Computed values

[r2SCAN+D4] monoclinic MgCd2ZnS4 (magnesium cadmium zinc sulfide) (Pm, #6): electron effective mass m* = 0.20 m_e
[DFT-PBEsol] LaScCu2O2Te2 (P4mm): electron effective mass m* = 0.88 m_e
[DFT-PBEsol] In2AlGaS6 (P1): electron effective mass m* = 0.23 m_e
[TASK] orthorhombic ordered SrS0.25Se0.75 (Cmmm, #65) (remark: doubtful): electron effective mass m* = 0.41 m_e
[r2SCAN+rVV10] rhombohedral Al4PAsSb2 (R3m, #160): electron effective mass m* = 0.35 m_e
[r2SCAN+rVV10] Ca4GeTe5 (I4/mmm): electron effective mass m* = 0.15 m_e
[N12] rhombohedral Sr2ScBiO6 (strontium scandium bismuth oxide) (R-3, #148): electron effective mass m* = 0.65 m_e
[HISS] monoclinic Li2ZnSnSeTe3 (Cm, #8): electron effective mass m* = 0.25 m_e
[r2SCAN+rVV10] ZrHf2S2Se4 (C2) (remark: doubtful): electron effective mass m* = 0.56 m_e
[mTASK] rhombohedral K2BaSnI6 (potassium barium tin iodide) (R3, #146): electron effective mass m* = 1.01 m_e
[SOGGA] tetragonal KLiZnSe2 (potassium lithium zinc selenide) (I-4m2, #119): electron effective mass m* = 0.18 m_e
[DFT (r2SCAN)] LiCuGa2Se4 (I-4): electron effective mass m* = 0.16 m_e
[DFT-PBEsol] rhombohedral Mg2Cd5Te7 (magnesium cadmium telluride) (R3m, #160): electron effective mass m* = 0.08 m_e
[DFT-PBEsol] Sr3In4O9 (R32): electron effective mass m* = 0.29 m_e
[DFT-PBEsol] trigonal Na6OTe2 (P-3m1, #164): electron effective mass m* = 0.18 m_e
[DFT (r2SCAN)] LiAgO2 (C2/c): electron effective mass m* = 1.07 m_e
[DFT (r2SCAN)] monoclinic RbFeTe2 (rubidium iron telluride) (C2/c, #15) (remark: doubtful): electron effective mass m* = 2.08 m_e
[SG4] orthorhombic LaTaN2O (Ima2, #46): electron effective mass m* = 0.37 m_e
[DFT-PBEsol] orthorhombic Rb4AuI3 (rubidium gold iodide) (Cmmm, #65): electron effective mass m* = 0.81 m_e
[DFT (LDA)] orthorhombic PbZn3Se2Te2 (Amm2, #38): electron effective mass m* = 0.28 m_e
[MS-PBEl] Cd2MgSTe2 (P3m1): electron effective mass m* = 0.15 m_e
[DFT (LDA)] monoclinic Y2ScAlO6 (yttrium scandium aluminum oxide) (C2/m, #12): electron effective mass m* = 0.94 m_e
[GAM] rhombohedral ScCd3AlO6 (scandium cadmium aluminum oxide) (R3m, #160): electron effective mass m* = 0.30 m_e
[DFT (LDA)] rhombohedral Ca2TeI2 (R-3m, #166): electron effective mass m* = 0.67 m_e
[DFT (r2SCAN)] rhombohedral RbNa2As (rubidium sodium arsenide) (R-3m, #166): electron effective mass m* = 0.11 m_e
[DFT (r2SCAN)] trigonal CdHg4Zn3S8 (cadmium mercury zinc sulfide) (P3m1, #156): electron effective mass m* = 0.09 m_e
[WC] cubic MgHfIrTl intermetallic (F-43m, #216): electron effective mass m* = 1.04 m_e
[AM05] Mg2ScTaO6 (R3): electron effective mass m* = 1.71 m_e
[vdW-DF3-opt2] tetragonal YInO2S (P4mm, #99): electron effective mass m* = 0.24 m_e
[hybrid DFT (HSE06)] cubic LaAlF6 (lanthanum aluminum fluoride) (Fm-3m, #225): electron effective mass m* = 0.62 m_e
[DFT (LDA)] tetragonal KLiO (potassium lithium oxide) (P4/nmm, #129): electron effective mass m* = 0.50 m_e
[hybrid DFT (HSE06)] hexagonal Y2CS (P63/mmc, #194): electron effective mass m* = 0.27 m_e